DFT results

Within r2SCAN, Zn₂InSn₂ (#127) is found to have an absorption cross section per unit volume of a small sphere in water from 400 to 700 nm of 3.7 μm²/μm³ and an absorption cross section per unit volume of a small sphere in water from 700 to 1350 nm of 0.96 μm²/μm³.
Within r2SCAN, PrFeGe3 (I4mm) is found to have an absorption cross section per unit volume of a small sphere in water from 400 to 700 nm of 11 μm²/μm³ and an absorption cross section per unit volume of a small sphere in water from 700 to 1350 nm of 3.8 μm²/μm³.
CoPdCu (#129) was studied in r2SCAN, where its absorption cross section per unit volume of a small sphere in water from 400 to 700 nm equals 18 μm²/μm³ and its absorption cross section per unit volume of a small sphere in water from 700 to 1350 nm equals 3.5 μm²/μm³.
Within r2SCAN, Cu4Au2Zn (I4/mmm) is found to have an absorption cross section per unit volume of a small sphere in water from 400 to 700 nm of 25 μm²/μm³ and an absorption cross section per unit volume of a small sphere in water from 700 to 1350 nm of 2.2 μm²/μm³.
Within r2SCAN, Ca₄SiP (#141) is found to have an absorption cross section per unit volume of a small sphere in water from 400 to 700 nm of 9.0 μm²/μm³ and an absorption cross section per unit volume of a small sphere in water from 700 to 1350 nm of 2.8 μm²/μm³.
Ti₂Au₈Zn (#12) was studied in r2SCAN, where its absorption cross section per unit volume of a small sphere in water from 400 to 700 nm equals 12 μm²/μm³ and its absorption cross section per unit volume of a small sphere in water from 700 to 1350 nm equals 5.0 μm²/μm³.
Within r2SCAN, VMo (#65) is found to have an absorption cross section per unit volume of a small sphere in water from 400 to 700 nm of 10 μm²/μm³ and an absorption cross section per unit volume of a small sphere in water from 700 to 1350 nm of 3.8 μm²/μm³.
ordered CoGa₀.₅Al₀.₅ (#225) was studied in r2SCAN, where its absorption cross section per unit volume of a small sphere in water from 400 to 700 nm equals 19 μm²/μm³ and its absorption cross section per unit volume of a small sphere in water from 700 to 1350 nm equals 5.7 μm²/μm³.
Within r2SCAN, AuSbAs₂ (#12) is found to have an absorption cross section per unit volume of a small sphere in water from 400 to 700 nm of 12 μm²/μm³ and an absorption cross section per unit volume of a small sphere in water from 700 to 1350 nm of 4.5 μm²/μm³.
Within r2SCAN+rVV10, SnAsSe₄ (#12) is found to have an absorption cross section per unit volume of a small sphere in water from 400 to 700 nm of 6.1 μm²/μm³ and an absorption cross section per unit volume of a small sphere in water from 700 to 1350 nm of 5.4 μm²/μm³.
MnCu₂Al₃ (#123) was studied in r2SCAN, where its absorption cross section per unit volume of a small sphere in water from 400 to 700 nm equals 12 μm²/μm³ and its absorption cross section per unit volume of a small sphere in water from 700 to 1350 nm equals 4.3 μm²/μm³.
Ti₃Rh₂Pd₂ (#12) was studied in r2SCAN, where its absorption cross section per unit volume of a small sphere in water from 400 to 700 nm equals 9.0 μm²/μm³ and its absorption cross section per unit volume of a small sphere in water from 700 to 1350 nm equals 4.3 μm²/μm³.
Ba₂Cu₂Zn₁₅ (#166) was studied in r2SCAN, where its absorption cross section per unit volume of a small sphere in water from 400 to 700 nm equals 12 μm²/μm³ and its absorption cross section per unit volume of a small sphere in water from 700 to 1350 nm equals 3.3 μm²/μm³.
Within r2SCAN, Y₇Ge₃N₂ (#65) is found to have an absorption cross section per unit volume of a small sphere in water from 400 to 700 nm of 15 μm²/μm³ and an absorption cross section per unit volume of a small sphere in water from 700 to 1350 nm of 8.8 μm²/μm³.
VFeAu (#107) was studied in r2SCAN, where its absorption cross section per unit volume of a small sphere in water from 400 to 700 nm equals 13 μm²/μm³ and its absorption cross section per unit volume of a small sphere in water from 700 to 1350 nm equals 4.2 μm²/μm³.
Within r2SCAN, LaPt₄Bi (#216) is found to have an absorption cross section per unit volume of a small sphere in water from 400 to 700 nm of 11 μm²/μm³ and an absorption cross section per unit volume of a small sphere in water from 700 to 1350 nm of 5.5 μm²/μm³.